Calculations on niobium-germanium (space group I-4, tetragonal) with r2SCAN meta-GGA yield an interband ε2 (0.5 eV) of 98, an interband ε2 (0.75 eV) of 68, an interband ε2 (1 eV) of 50, an interband ε2 (1.25 eV) of 39, an interband ε2 (1.5 eV) of 33 and an interband ε2 (2 eV) of 25.

With r2SCAN meta-GGA, we obtain for CaNiRhGe2 (space group I-4m2, tetragonal) an interband ε2 (0.5 eV) of 64, an interband ε2 (0.75 eV) of 33, an interband ε2 (1 eV) of 26, an interband ε2 (1.25 eV) of 19, an interband ε2 (1.5 eV) of 17 and an interband ε2 (2 eV) of 11.

Calculations on CaSn2Te4 (space group Cmcm) with r2SCAN+rVV10 yield an interband ε2 (0.5 eV) of 27, an interband ε2 (0.75 eV) of 47, an interband ε2 (1 eV) of 25, an interband ε2 (1.25 eV) of 14, an interband ε2 (1.5 eV) of 16 and an interband ε2 (2 eV) of 17.

With r2SCAN meta-GGA, we obtain for CrRu3Si2 (space group P4/mmm, tetragonal) an interband ε2 (3 eV) of 23 and an interband ε2 (5 eV) of 9.0.

Calculations on Y6ZnSe2S3 (space group C2/m, monoclinic) with r2SCAN meta-GGA yield an interband ε2 (3 eV) of 4.4 and an interband ε2 (5 eV) of 4.4.

With r2SCAN meta-GGA, we obtain for Ti4CuAlC2 (space group P-6m2, hexagonal) an interband ε2 (3 eV) of 14 and an interband ε2 (5 eV) of 9.9.

Calculations on SrPd3B (space group Pm-3m, cubic) with r2SCAN meta-GGA yield an interband ε2 (3 eV) of 5.9 and an interband ε2 (5 eV) of 3.7.

With r2SCAN meta-GGA, we obtain for Sc3Ag4Al4 (space group Immm, orthorhombic) an interband ε2 (0.5 eV) of 47, an interband ε2 (0.75 eV) of 46, an interband ε2 (1 eV) of 46, an interband ε2 (1.25 eV) of 28, an interband ε2 (1.5 eV) of 18 and an interband ε2 (2 eV) of 12.